According to LAK + defect scattering theory, the C–vacancy complex (C_i–V_Y) in YSi (Cmcm) (in a hole beside the vacant site) (remark: not checked against measurements; probably only metastable against splitting into two defects) has a residual resistivity in the dilute limit (averaged over directions) of 96.3 μΩ cm per at.%.